Computed values

We ran GGA-PBE on Ti2ZrB2O (Cmmm, orthorhombic) and found that its formation energy is -1.45 eV per atom. We ran HSE on Lu2CuRuO6 (P21/c) and found that its formation energy is -2.28 eV per atom. We ran r²SCAN+rVV10 on In2Po2Te (R3m, rhombohedral) and found that its formation energy is -0.28 eV per atom. When CoLuH6 (R-3m, rhombohedral) is calculated with r²SCAN, the formation energy is -0.35 eV per atom. We ran r²SCAN on Ac2CoReO6 (P21/c) and found that its formation energy is -2.60 eV per atom. When AlCdLu (Imma, orthorhombic) is calculated with r²SCAN, the formation energy is -0.33 eV per atom. When K2Ca(OH)2Se·6H2O (P4mm) is calculated with r²SCAN+rVV10, the formation energy is -1.26 eV per atom. When AgSrAs (P6_3/mmc, hexagonal) is calculated with r²SCAN+rVV10, the formation energy is -0.92 eV per atom. We ran r²SCAN on beta-TiAl2O5 and found that its formation energy is -3.29 eV per atom. In experiments on it, the formation enthalpy is -2625.5 kJ/mol (298 K). We ran r²SCAN on Au2Eu (Imma, orthorhombic) and found that its formation energy is -0.82 eV per atom. We ran GGA-PBE on Mn2O3H3Br (P1, triclinic) and found that its formation energy is -1.02 eV per atom. We ran r²SCAN on BeZr2B3 (P6/mmm, hexagonal) and found that its formation energy is -0.87 eV per atom. We ran r²SCAN+rVV10 on Bi2TeCl (R-3m, rhombohedral) and found that its formation energy is -0.52 eV per atom. We ran r²SCAN on SnRhNiMn (F-43m, cubic) and found that its formation energy is -0.37 eV per atom. When MgTi2CrPt4 (I4/mmm) is calculated with r²SCAN, the formation energy is -0.79 eV per atom. When Lu2CuSe3Cl (P3m1) is calculated with r²SCAN+rVV10, the formation energy is -1.70 eV per atom.